Calculated properties

At the DFT (r2SCAN) level, LaMg3Co8 (R3m) shows a site moments (La) of -0.25 μB. According to DFT (r2SCAN), La2NiIr4P3 (P-4m2) has a site moments (Ni) of 0.47 μB.